Simulation summary

compound & system & theory & remark & result \\
\hline
am-InGaZnO$_4$ & O atom (neighbours Zn at 1.93 Å (which has 4 O), In at 2.13 Å (5 O), In at 2.13 Å (5 O), Zn at 2.40 Å (6 O); 2.49 Å from the defect) at an O vacancy holding two H (charge +1; as two H on metals; the missing O was bonded to 1 Ga and 3 Zn; nearest metals Zn at 1.8 Å, Zn at 1.9 Å, Zn at 2.6 Å, Ga at 3.1 Å and In at 3.4 Å) & HSE06 on r²SCAN geometries & a learned potential made the glass; the structure isn't a minimum in HSE06; this form is never the stable one in HSE06 & s-like net spin within the atom's PAW radius 0.003 electrons; spin-up minus spin-down p occupancy of the atom's PAW sphere 0.097 electrons \\
dehydrated amorphous SiO$_2$ with 1.4 free OH groups per nm² and strained, exposed Si atoms & reaction Ru(tmm)(CO)3 → Ru(tmm)(CO)2* + CO (Ru(tmm)(CO)3 = tricarbonyl(trimethylenemethane)ruthenium) at a full inhibitor layer of aniline (bound by aniline → C6H6N* + H*; 1.4 per nm²), less one molecule per cell,, surface cell area 1.45 nm² & optB88-vdW//r²SCAN+rVV10 & not checked against measurements; an unconfirmed saddle; one patch of a glass that a learned potential made; the slab has a lower form & saddle-point energy relative to the isolated reactants 0.91 eV; reaction barrier from the adsorbed state 1.75 eV; transition-state destabilization by the inhibitor (positive if raised), inhibited minus uninhibited surface at their respective best sites -0.07 eV \\